First-principles data

Crystal  Symmetry  System  Theory  Result
CoPt3Ni12  P4/mmm, No. 123  -  EAM (force field)  average volume per atom 11.3 A^3/atom
Li2ZnSiTe4  I-4, No. 82  -  SCAN0  average volume per atom 28.8 A^3/atom
La3Rh2ZnGa2  Cm  -  DFT (PBEsol)  formation energy -0.58 eV atom⁻¹
Ge2ZnO2Cl2  C2/m, No. 12  -  rev-vdW-DF2  computed energy band gap 2.47 eV
Ti5SnGa2O2  Amm2, No. 38  -  DFT (r2SCAN)  computed energy band gap 0.00 eV
Sc2GaAlN4  I-4, No. 82  under uniaxial strain of -1.5% in the [110] direction  DFT (PBEsol)  lowest optical-branch frequency at the BZ center (negative for an imaginary mode) 214.9 1/cm; average high-frequency dielectric constant 6.237; isotropically averaged refractive index n(λ → ∞) 2.498
HoIn2O4Cl  P4/mmm, No. 123  -  DFT (PBEsol)  volumetric mass density 6.674 g/cc; average nearest-neighbor distance 2.289 Å; cell length a 3.841 Å; c 8.333 Å; average of the 4 shortest interatomic distances from the In site 2.103 Å
Nb8Ni3Ru  C2/m, No. 12  -  MACE-MPA-0 (machine-learned potential)  average volume per atom 16.0 A^3/atom